DFT results

Calculations on the complex formed by F substituting for C and Al substituting for Si (F_{C}–Al_{Si}) in 4H-SiC (4H polytype, charge +1, spin 1/2, on the hexagonal site of Si and the quasi-cubic site of C, about Cs symmetry, nucleus: Si with 3 C at 1.83 to 1.85 Å, with the most spin, mean of 2 alike) with HSE06 (remark: this charge is never the stable one; the isotropic part lacks core polarization) yield a ²⁹Si HFC A_xx (principal value of smallest magnitude) of -74.2 MHz, a ²⁹Si principal hyperfine coupling constant (intermediate in magnitude) of -75.4 MHz and a ²⁹Si HF tensor principal value A_ii (largest in magnitude) of -173 MHz. Calculations on Fe on Al's site in rhombohedral LaAlO3 in R-3c (net spin 4 μB at charge +1 and 5 μB at charge 0) with r²SCAN (remark: the carrier changes its orbital on the way; such barriers missed their lab check, and real ones can be far lower) yield a Marcus-theory energy barrier to electron capture, initial charge +1 of 1.43 eV and an E_b (Marcus), hole capture, q = 0 of 0.00 eV. With ωB97X-D3(BJ), we obtain for the gas-phase oxidative addition WCp2 + HBr → WHCp2Br an entropy of activation at 298 K and 1 bar (singlet pathway, from separated reactants) of -154.2 J/(mol K) and a change in zero-point energy on going from the free reactants to the singlet transition state of 7.8 kJ mol⁻¹. With rev-vdW-DF2, we obtain for surface-bound Ni(CO) on aluminum-terminated Ni2Al3(10-11) a Bader charge on the adsorbate (net) of -1.86 e, a ΔΦ (after minus before adsorption) at one adsorbate per 1.21 nm² of 0.59 eV and a highest harmonic vibrational frequency of the adsorbate of 1977 cm-1. With DD-PBE0 on HSE06 geometries, we obtain for the complex formed by an Al vacancy defect and Mg substituting for Al (v_{Al}–Mg_{Al}) in wurtzite AlN in P6_3mc, No. 186 (charge state -1, total spin 3/2, point group approx. Cs) a total spin population on the Al atoms of 0.02 electrons, a total spin population on the Mg atoms of 0.00 electrons and a total spin population on the N atoms of 2.98 electrons. With r2SCAN ΔSCF on r2SCAN+rVV10 geometries, we obtain for a Si atom (in Cl2Si; bonded to 2 Cl, and to 2 O of the surface) of the adsorbed product of the step SiCl3* → SiCl2* + Cl* (earlier: Si2Cl6 dissociates at its bond to SiCl3; SiCl3 = trichlorosilyl) on bare wurtzite ZnO(10-10) (coverage 0.75 per nm²) (remark: not checked against measurements; the product may have lower forms) a ΔE_B(Si 2p3/2) relative to Si coordinated by 3 Cl and one Si in Si2Cl6 gas of -1.13 eV, a Si 2p3/2 BE shift due to initial-state effects (ref. Si bound to 3 Cl and Si in Si2Cl6 vapour) of -0.40 eV and a final-state contribution to the Si 2p3/2 core-level shift relative to Si bonded to 3 Cl and Si in gas-phase Si2Cl6 of -0.73 eV. With rev-vdW-DF2, we obtain for solid-phase Fe(C7H4F6P)2 (molecular crystal, space group C2/c, Z = 2 in the primitive cell) (remark: this method missed its lab check on differences between like compounds; probably too high, as the crystal has no thermal expansion or disorder) a solid-to-vapor entropy change at 1 bar and 298 K of 239 J/(mol K). With r2SCAN on HSE06 geometries, we obtain for W on Ga's site in wurtzite GaN in P63mc (charge +1, spin 1, about C3v symmetry, nucleus: Ga with 4 N at 1.94 to 1.98 Å, 3.28 Å from the atom with the most spin, mean of 3 alike) a C_Q(⁶⁹Ga) of 10.2 MHz and a spin density integrated over the atom's Voronoi cell of 0.015 electrons.